First-principles data

| compound | case | functional | remark | result |
|---|---|---|---|---|
| cubic diamond (C) | Ge-H pair (Ge_C–Hᵢ), charge +1, C1 symmetry, local vibrational mode: the 2nd highest of 2 | r2SCAN | - | isotope shift of the harmonic wavenumber (D in place of the defect's H) -229.4 cm-1; harmonic H/D wavenumber ratio (D in place of the defect's H) 1.163 |
| MgF2(110) | ligand transfer F* + BCl3 → Cl* + BFCl2, which hands Cl to a top Mg atom (originally bonded to 5 F; already with 1 Cl in place of as many F), 1.58 nm² cell | r2SCAN+rVV10 | this method missed its lab check on barriers; a lower path may exist | activation barrier (from the adsorbed state) 1.05 eV; transition-state energy (relative to the separated reactants) -0.05 eV; reverse barrier (from the adsorbed products) 0.32 eV |
| oxygen vacancy near the GeO₂/Ge(001) interface | a-GeO₂ side, 4.8 Å from interface 1, site with 2 Ge nearest neighbors | HSE06 | one site in one model; one charge is only metastable; not converged with the cell's size; this method missed its lab check | transition level above valence band of Ge (+2/+1) -1.34 eV; transition level below conduction band of Ge (+2/+1) 2.01 eV; transition level above valence band of amorphous GeO2 (+2/+1) 2.07 eV; transition level below conduction band of amorphous GeO2 (+2/+1) 3.12 eV |
| β-Si₃N₄(0001) with surface densities of 6.0 nm⁻² for NH₂ and 6.0 nm⁻² for NH | band of the Si-N stretch of NH2 bonded to Hf and Si (one mode per cell) at the reacting site before the step N-Hf(NH2)(NEtMe)2* + NH3 → N-Hf(NH2)2(NEtMe)* + HNEtMe (earlier: Hf(NEtMe)4 binds at N-H and loses NEtMe as HNEtMe, then NH3 replaces the grafted group's NEtMe with NH2, releasing HNEtMe), 1.5 nm² supercell | rev-vdW-DF2 | - | mean length of the stretching bonds 1.770 Å |
| Pca2₁ Hf₀.₅Zr₀.₅O₂ with 6.25% Sc on cation sites and 3.12% Cl on anion sites | 0 GPa, Hf₁₅Zr₁₅Sc₂O₆₂Cl₂ quasirandom supercell, single configuration, single domain, 1-axis on the long axis, 3-axis on the polarization vector as defined from cubic fluorite | HSE06 | not checked against measurements | piezoelectric constant d33 -3.1 pm/V; piezoelectric constant d31 -5.3 pm/V; piezoelectric constant d32 -2.1 pm/V; piezoelectric constant d15 -5.6 pm/V; piezoelectric constant d24 5.9 pm/V; piezoelectric constant d33,f of a clamped film (along c) -4.89 pm/V |
| amorphous In-Ga-Zn oxide (In:Ga:Zn = 1:1:4) | O atom (bonded to 1 Ga and 3 Zn at 1.87 to 2.07 Å), defect-free, quenched sample 6 | LAK on r2SCAN geometries | such values missed their lab check; a learned potential made the glass | quadrupole coupling C_Q of ¹⁷O -2.53 MHz |
| interstitial H in amorphous In-Ga-Zn oxide (In:Ga:Zn = 5:1:6) | 162-atom sample no. 6 | HISS | a learned potential made the glass; the activation energy is too high, to judge by measurements | long-range migration barrier from the deepest site (charge +1) 1.05 eV |
| gaseous Cu(NH3)⁻ | singlet, in loosely held pieces, anion of: amminecopper | ωB97X-D3(BJ) | - | Hirshfeld charge on the Cu atom -0.87 e |
| CHC(CH)O adsorbed on the Al/Ru-terminated RuAl(110) surface | - | rev-vdW-DF2 | - | shortest bond from adsorbate C to surface Al 2.12 Å; shortest bond from adsorbate C to surface Ru 2.13 Å; C-H bond length within the adsorbate 1.10 Å; longest C-C bond length within the adsorbate 1.55 Å; C-O bond length within the adsorbate 1.22 Å |
| Si-Si bond-breaking attack of NH₂O⁻(aq) on the SiHF₂-SiH₃ cluster model of silicon | 3 extra explicit H2O, [etchant] = 1 M, associative pathway | ωB97M-V/C-PCM//B3LYP-D4 | this method missed its lab check; in ωB97M-V/SMD it lies below a neighboring minimum, so is no barrier from that side | Gibbs energy of the second transition state relative to the separated reactants (Si-O forms, 25 °C) -27.0 kJ/mol; Gibbs energy of the third transition state relative to the separated reactants (H transfer, 25 °C) -23.8 kJ/mol |
| Mo(110)-(2×1)-O with O in threefold hollows at half-monolayer coverage | band of the scissor of NH2 bonded to two Mo (one mode per cell) at the reacting site after the step NH3 → NH2* + H* (NH3 dissociates at a bond to H), 1.1 nm² supercell | PBEsol | such values missed their lab check in r2SCAN+rVV10; the product may have lower forms | harmonic wavenumber 1477 cm-1 |
| m-ZrO₂ | F-F pair (F_O–F_O), charge +1, spin 1/2, on the O site with 3 Zr at a mean 2.09 Å and the O site with 3 Zr at a mean 2.09 Å, about C1 symmetry, nucleus: Zr with 7 O at 2.07 to 2.27 Å, 3.28 Å from the atom with the most spin | DD-PBE0 on HSE06 geometries | hardly checked against measurements for such a metal; much of the isotropic part may be the PAW potential's error; the isotropic part is numerically unsure by about 3 MHz; the orbital term is left out, and may be large; the isotropic part lacks core polarization | isotropic ⁹¹Zr hyperfine coupling a 22.8 MHz |